Computed values

1. Pt2AgAu in No. 10, (001) plane strained biaxially by +2%: r2SCAN+SOC calculated electronic band gap 0.00 eV
2. HfSSe in No. 156, (0001) plane strained biaxially by -4.5%: evGW@r2SCAN calculated electronic band gap 0.98 eV
3. LiCu2Si in Fm-3m, at 10 GPa: WC calculated electronic band gap 0.00 eV
4. Li5CuO4 in No. 12, (100) plane strained biaxially by -1.5%: TASK calculated electronic band gap 1.57 eV
5. Sr2AuO2Br in R-3m: r2SCAN+D3(BJ) calculated electronic band gap 2.91 eV
6. Cu3AgCl4 in I-42m: HSE calculated electronic band gap 2.19 eV
7. B4NPAs2 in No. 6: vdW-DF3-opt2 calculated electronic band gap 0.17 eV
8. HfSnTe4 in No. 156: HSE06+D3(BJ) calculated electronic band gap 0.00 eV